Task: estimate the PBEsol result for the (11-20) face of rhombohedral ordered Hg0.8Zn0.2S (R3m) (8.3 Å thin film) (remark: doubtful: it includes the strain energy of another functional's geometry).
Answer: surface energy 0.2 J/m2